Calculated properties

C20H14ClN in P-1, No. 2 was studied in r2SCAN+rVV10, where its distance to the next valence band equals 0.01 eV.
Within HSE06, Ba4Ti2IrO10 in Cmce, No. 64 is found to have a calculated least direct gap of 1.59 eV.
Within r2SCAN, Sc5AgGa4 in P4/mmm is found to have a reflectance (450 nm) of 54 %, a reflectance (550 nm) of 56 %, a reflectance (633 nm) of 57 % and a reflectance (650 nm) of 57 %.
YMg4Ag2 in Cmmm, No. 65 was studied in r2SCAN, where its interband ε2 (0.5 eV) equals 76, its interband ε2 (0.75 eV) equals 36, its interband ε2 (1 eV) equals 15, its interband ε2 (1.25 eV) equals 14, its interband ε2 (1.5 eV) equals 16 and its interband ε2 (2 eV) equals 16.
Within r2SCAN+rVV10, KBr7 in Cmcm, No. 63 is found to have an electrons per atom (filled shells, K 3p) of 6.0, a band centre from the valence band top (filled shells, K 3p) of -12.69 eV, an electrons per atom (filled shells, Br 4p) of 5.1 and a band centre from the valence band top (filled shells, Br 4p) of -2.29 eV.
Rb2(HTe)(SeH) in Pm was studied in r2SCAN+rVV10, where its hole mass (at 20° from the normal to the bc plane) equals 1.4 m_e, its hole mass (along b) equals 1.4 m_e and its hole mass (at 20° from c) equals 1.5 m_e.
Ir3Ge7 in Im-3m was studied in r2SCAN, where its reflectance (450 nm) equals 52 %, its reflectance (550 nm) equals 48 %, its reflectance (633 nm) equals 48 % and its reflectance (650 nm) equals 49 %.
Within r2SCAN, CsBrO3 in R3m, No. 160 is found to have an elastic constant (C11) of 39.8 GPa, an elastic constant (C12) of 13.1 GPa, an elastic constant (C13) of 11.6 GPa, an elastic constant (C33) of 27.9 GPa, an elastic constant (C44) of 11.4 GPa and an elastic constant (C14) of -3.3 GPa.
KLi3Fe(C2O4)3 in C2/c, No. 15 was studied in r2SCAN+U shifted to the HSE06 gap, where its refractive index at long wavelengths equals 1.60, its electronic permittivity equals 2.54, its refractive index at 589 nm equals 1.62, its birefringence at long wavelengths equals 0.124, its birefringence at 589 nm equals 0.140 and its Abbe number equals 32.
C6H12Cl6N8O2P6 in P-1, No. 2 was studied in r2SCAN+rVV10, where its electron density of states mass equals 6.6 m_e, its effective density of conduction states at 300 K equals 4.3e+20 per cm³, its distance to the next conduction band equals 0.09 eV, its hole mass equals 16 m_e, its hole density of states mass equals 12 m_e and its effective density of valence states at 300 K equals 1e+21 per cm³.
Within r2SCAN, Ra2CuHgO4 in P4/mmm, No. 123 is found to have a distance to the next valence band of its spin of 1.00 eV.
V2Br3Cl in C2/m, No. 12 was studied in r2SCAN+U+rVV10, where its electron effective mass equals 2.80 m_e.